First-principles data

Within PET-OMat-S (machine-learned potential), ZrNbSi2 (Pmc21, orthorhombic) is found to have a shear modulus (Hill average) of 95.05 GPa, a Young's modulus (Hill average) of 237.3 GPa, a Poisson's ratio (Hill average) of 0.248, a longitudinal speed of sound in a polycrystal of 6.874 km/s, a transverse speed of sound in a polycrystal of 3.978 km/s and an elastic Debye temperature of 515.2 K. AgCu2Sb (F-43m, cubic) (under 6 GPa) was studied in PBEsol, where its density of states within about 0.2 eV of the Fermi level equals 0.323 states/eV per atom and its mean Fermi velocity equals 6.249 10⁵ m/s. Al2AsBi (R3m, rhombohedral) was studied in PBEsol, where its volume equals 27.1 Å³ per atom. NaBiO3 (R3c, rhombohedral) was studied in PBE, where its electron effective mass equals 0.66 electron masses. Within PET-MAD-S 1.6 (machine-learned potential), zinc-blende Sn0.5Ge0.5 is found to have a shear modulus (Hill average) of 20.51 GPa, a Young's modulus (Hill average) of 54.05 GPa, an elastic constant C11 of 67.65 GPa, an elastic constant C12 of 40.29 GPa and an elastic constant C44 of 26.91 GPa. HfRuMoN3 (I4mm) was studied in PBEsol, where its volume equals 10.6 Å³ per atom. cuprite Cu2O was studied in HSE06+D3(BJ), where its calculated smallest direct gap equals 2.125 eV. Experiment gives Cu2O (Pn-3m) a band gap of 2.0 eV (bulk). Hf2Co12P7 (P-6, hexagonal) (moments aligned ferromagnetically) was studied in PW91, where its calculated band gap equals 0.00 eV. Within PBE+D3(BJ), ordered GaTe0.25Se0.25S0.5 (P3m1, trigonal) is found to have a density of 4.713 g/cm³, a mean distance to the nearest neighbour of 2.444 Å, a lattice constant a of 3.769 Å, a lattice constant c of 15.74 Å and a mean distance from the Ga site to its 4 nearest neighbours of 2.460 Å. Within PBEsol, GaAl3N4 (P-43m) (-3% biaxial strain in the (001) plane, other dimensions held) is found to have a static dielectric constant of 8.3. Within PBE, VIr2NiSi4 (Pm, monoclinic) (same cell size and shape as TiIr2NiSi4) is found to have a mean distance to the nearest neighbour of 2.362 Å and a mean distance from the V site to its 15 nearest neighbours of 2.920 Å. Within PBE, FePtNiGa (F-43m) is found to have a volume of 13.5 Å³ per atom. Within LDA, ordered Ge1.5Si1.5N4 (C2, monoclinic) (under uniaxial strain of -2.4% in the [001] direction) is found to have an energy relative to the unstrained cell of 3.759 meV/atom and a uniaxial stress, positive in tension of -4.787 GPa. ordered Hf0.25Zr0.75O2 (P-4m2, tetragonal) (-3% equibiaxial strain in (001)) was studied in rSCAN, where its calculated band gap equals 4.80 eV. TaSnTe4 (P2/m) was studied in r2SCAN, where its density of states within about 0.2 eV of the Fermi level equals 0.367 states/eV per atom. Within CHGNet 0.3.0 (machine-learned potential), ordered W0.5Mo0.5 (Cmmm, orthorhombic) (+1.6% equibiaxial strain in (100)) is found to have a lowest optical phonon at the zone centre (negative if imaginary) of 71.57 cm⁻¹. Within r2SCAN, hexagonal Na3Sb is found to have a calculated band gap of 1.00 eV. As measured, it has a band gap of 1.1 eV (α). Within PBEsol, Mo3Fe3Ga2 (R-3m, rhombohedral) is found to have a volume of 13.0 Å³ per atom. Within PET-OMat-S (machine-learned potential), ErNb (P-6m2, hexagonal) is found to have a volume of 23.0 Å³ per atom. Lu3ScN (Pm-3m, cubic) (under 1.5 GPa) was studied in PBEsol, where its volume equals 20.4 Å³ per atom. A sheet of Bi3SbTe6 (-2.4% biaxial strain in its plane) was studied in PBE, where its electron affinity equals 3.90 eV. Within GFN1-xTB (tight binding), NbW2MoS8 (P-6m2) (remark: doubtful: it relaxed to a cell whose proportions differ from the given one's by over 8%) is found to have a bulk modulus of 58 GPa. orthorhombic CsPbBr3 was studied in PBEsol (remark: doubtful: the result may have an error that comes from the set-up or the analysis), where its electron effective mass equals 0.60 electron masses. AlPO4 (I-4) was studied in LDA, where its hole mass (harmonic mean over directions) equals 4.164 m_e.